{"formula": "BaAu₂SnGe", "sg": "P4/nmm, tetragonal", "xc": "r²SCAN", "average volume per atom [A^3/atom]": 24.4}
{"formula": "Ru4O3F9", "sg": "P1", "xc": "r²SCAN", "C11 [GPa]": 103, "C12 [GPa]": 28.1, "C13 [GPa]": 29.3, "C22 [GPa]": 140, "C23 [GPa]": 56.6, "C33 [GPa]": 80.3}